DFT (r2SCAN) predicts that Cd-doped GaP (F-43m, 7.7×10²⁰ cm⁻³, 3.12% of Ga sites substituted) (periodic array of neutral dopants, at the undoped r2SCAN lattice, no spin-orbit coupling) (remark: not checked against measurements) has a p/NA of 1.